amorphous HfO2 with 6.7 OH per nm², reaction C8H11O3Si* + H* → C8H12O3Si at a full inhibitor layer of trimethoxy(phenyl)silane (bound by SiPh(OMe)3 + H* → SiC8H11O2* + CH4O; 2.5 per nm²), 1.19 nm² cell by r2SCAN+rVV10 (remark: an unconfirmed saddle; one patch of a glass that a learned potential made) => Bader charge of the reacting H atom at the transition state 0.63 e